Ta3FeIr4 (space group Cmmm) by DFT (PBEsol) => density of states within about 0.4 eV of the Fermi energy 0.707 states/eV per atom, spin polarization near the Fermi level -0.85 %, maximum local spin moment 1.122 μB
ZrHf₃S₇Se (space group Pm) by HSE06+D3(BJ) => calculated largest Eg near the Fermi energy 1.571 eV, calculated ε(lowest unoccupied) − ε(highest occupied) 1.571 eV
Sn₂TaSe₆ (space group C2/m), ultrathin sheet, layer count 2 by rVV10 => calculated band gap Eg 0.00 eV
InGa2PAs2 (space group P3m1) by SCAN+rVV10 => calculated ε(lowest unoccupied) − ε(highest occupied) 0.184 eV
Al₂CuPt₂Ru (space group P4̄m2), neutral copper-site vacancy, 24-atom simulation cell, with respect to the elemental phases by DFT (PBEsol) => defect formation energy 1.11 eV
Ga₂SrB₂O₇ (space group Cmcm), neutral gallium-site vacancy, 48-atom supercell by PBEsol+D3(BJ) => net spin magnetic moment per cell 3 μB, maximum local spin moment 0.793 μB
dinickel orthosilicate (space group Fd3̄m), nitrogen-on-oxygen substitution, site fraction 1/16 by r2SCAN+rVV10 => net spin magnetic moment per cell 15 μB, maximum local spin moment 1.680 μB
chalcopyrite-type CuPN₂ by DSH => calculated largest Eg near the Fermi energy 4.226 eV, calculated ε(lowest unoccupied) − ε(highest occupied) 4.226 eV
Pd₉TaSb₂ (space group P4/mmm), neutral tantalum antisite on the antimony site, 24-atom supercell by r2SCAN+SOC => density of states within about 0.4 eV of the Fermi energy 0.508 states/eV per atom
silicon(IV) oxide (space group P1), bromine-on-oxygen substitution (site 3 of 8), site fraction 1/32 by r2SCAN meta-GGA => net spin magnetic moment per cell 1 μB, maximum local spin moment 0.295 μB
Ga₂InSb₃ (space group Cmc2₁), (110)-oriented surface, 8.6 Å thick film by HISS (remark: doubtful: it includes the strain energy of another functional's geometry) => surface energy γ 0.48 J/m²
CuBa₂O₃ (space group Immm) by vdW-DF3-opt1 => density of states within about 0.4 eV of the Fermi energy 0.123 states/eV per atom
YAgS2 (space group P-421m) by r2SCAN meta-GGA => mh* (harmonic average over directions) 0.675 m0
AlGeP (space group P3m1), (112̄0)-oriented surface, 9.8 Å thick film by TM (remark: doubtful: it includes the strain energy of another functional's geometry) => surface energy γ 1.06 J/m²
AuNbSe₂ (space group P6₃/mmc) by optB88-vdW (remark: doubtful: it includes the strain energy of another functional's geometry) => enthalpy of formation -0.56 eV per atom
Ge₂SnSiC₆ (space group Cm) by DFT (PBEsol) => mean atomic volume 10.9 Å^3/atom